{"compound": "α-quartz SiO2(0001) surface with 9.7 geminal OH groups per nm²", "system": "etch step (*O)2Si(OH)2 + HCOOH(g) → (*O)Si(OCHO)(OH)2 + *OH (HCOOH breaking the Si-O back bond), A_cell = 1.44 nm²", "method": "transition-state theory on HSE06-D3(BJ)//r2SCAN+rVV10 with a ωB97M-V cluster correction", "remark": "r2SCAN+rVV10 missed its lab check on barriers", "log10 reaction rate (s⁻¹ per free site, from gas, 1 Torr, 25 °C)": -28.8, "log10 reaction rate (s⁻¹ per free site, from gas, 1 Torr, 250 °C)": -16.4, "log10 reaction rate (s⁻¹ per free site, from gas, 1 Torr, 600 °C)": -9.7, "log10 of the elementary-step rate constant in s⁻¹ from the adsorbed state at T = 25 °C": -26.1, "log10 of the elementary-step rate constant in s⁻¹ from the adsorbed state at T = 250 °C": -10.0, "log10 of the elementary-step rate constant in s⁻¹ from the adsorbed state at T = 600 °C": -1.5}
{"compound": "ZnInGaO4", "space_group": "R3m, rhombohedral", "system": "P_Zn, ordered host, defect charge +3, defect density 1E20/cm³, carrier scattering of phonons omitted, direction-averaged", "method": "HSE06 (partly with r2SCAN force constants) + T-matrix and Boltzmann transport", "remark": "the same calculation in r2SCAN missed its lab check on dopants that give free carriers; the defect's scattering is probably a little low; the real, disordered material conducts heat much less well", "lattice thermal conductivity (T = 300 K, boundary mean free path Λb = 20 nm) [W/(m K)]": 4.35, "lattice thermal conductivity (T = 300 K, boundary mean free path Λb = 100 nm) [W/(m K)]": 6.80, "lattice thermal conductivity (T = 300 K, boundary mean free path Λb = 1000 nm) [W/(m K)]": 11.1}